Calculated properties

Task: estimate the r2SCAN with HSE06 band edges result for Sb_Ge in trigonal potassium hexafluorogermanate (in the growth that favours it most).
Answer: ΔE_f(q = 0) with the Fermi energy at the VBM 1.04 eV

Task: estimate the r2SCAN+rVV10 result for Cs2Pd2Au (space group R-3m).
Answer: principal EFG component V_zz at the Au site 31.1 ×10²¹ V/m², η_Q(Au) 0.00, abs(C_Q) for Au 412 MHz and highest pure quadrupole resonance frequency of gold 206 MHz

Q: What does r2SCAN give for the 197Au Mössbauer spectrum of Pd9Au2Bi4 (space group P-3m1)?
A: The Au Mössbauer ΔE_Q is -0.83 mm/s, the principal EFG component V_zz at the Au site is -7.81 ×10²¹ V/m² and the η_Q(Au) is 0.00.

Q: What does r2SCAN+U give for F6InMnSc (space group P312, No. 149)?
A: The one-dimensional rms displacement of Mn atoms at 298 K is 0.152 angstrom, the one-dimensional rms displacement of Sc atoms at 298 K is 0.142 angstrom, the one-dimensional rms displacement of In atoms at 298 K is 0.199 angstrom and the one-dimensional rms displacement of F atoms at 298 K is 0.187 angstrom.

Task: estimate the r2SCAN result for K2AmTeO6 (space group Fm-3m).
Answer: cohesive energy (E_coh) 4.36 eV per atom and density ρ 6.38 g/cm³

Q: What does r2SCAN give for GeHfHgO5 (space group C2/c, No. 15)?
A: The principal EFG component V_zz at the Hg site is -38.9 ×10²¹ V/m², the η_Q(Hg) is 0.71, the abs(C_Q) for Hg is 364 MHz, the highest pure quadrupole resonance frequency of mercury is 197 MHz, the principal EFG component V_zz at the Hf site is 5.43 ×10²¹ V/m² and the η_Q(Hf) is 0.86.

Task: estimate the r2SCAN result for Co4MgP2 (space group P42/mnm, No. 136).
Answer: Néel transition temperature 152 K, mean-field ordering temperature 258 K and Weiss constant θ 11 K

Q: What does r2SCAN shifted to the HSE06 gap give for Ir2O7Sr3 (space group P2/c, No. 13)?
A: The refractive index n (λ = 589 nm) is 1.18.

Q: What does DD-RSH-CAM give for Sm at the Cu position in KCuZrSe3 (space group Cmcm, #63) (remark: further charges may be stable; 4f levels left out)?
A: The transition level ε(2+/+) measured from the VBM is 1.24 eV and the transition level ε(2+/+) measured down from the CBM is 0.02 eV.

Q: What does r2SCAN + SOC give for hole transport in molybdenum disulphide (space group P63/mmc, No. 194)?
A: The thermoelectric power at 900 K and a carrier density of 1e+21 cm⁻³ is 108 uV/K.

Q: What does DD-RSH-CAM give for Va_As in As4GeNa8 (space group Fd-3m, No. 227)?
A: The transition level ε(3+/2+) measured from the VBM is 0.09 eV, the transition level ε(3+/2+) measured down from the CBM is 0.95 eV, the transition level ε(2+/+) measured from the VBM is 0.37 eV and the transition level ε(2+/+) measured down from the CBM is 0.67 eV.

Q: What does r2SCAN give for Ca8P2N3 (space group C2/m)?
A: The heat of formation is -1.1 eV per atom.

Q: What does r2SCAN give for GaIr2Mg8 (space group C2/m, No. 12)?
A: The principal EFG component V_zz at the Ir site is -7.12 ×10²¹ V/m², the η_Q(Ir) is 0.08, the abs(C_Q) for Ir is 140 MHz and the highest pure quadrupole resonance frequency of iridium is 70.3 MHz.

Task: estimate the r2SCAN result for Ag2Ba3 (space group R-3, No. 148).
Answer: cohesive energy (E_coh) 2.58 eV per atom, total DOS at the Fermi energy 0.96 per eV per atom, Sommerfeld parameter γ from the bare DOS at E_F 11.25 mJ/(mol K²) and density ρ 5.06 g/cm³

Q: What does r2SCAN shifted to the HSE06 gap give for CoKS3Ti (space group P21/m, No. 11)?
A: The E_onset (direct absorption, α = 10/μm) is 1.59 eV.

Q: What does GW (G0W0 from r2SCAN) give for high-pressure orthorhombic iron tetraphosphide?
A: The calculated band gap is 1.2 eV.
As measured, FeP4 (monoclinic, P21/c) has a band gap of 0.32 eV (300 K, thermal gap, twice the resistivity activation energy, resistivity vs temperature).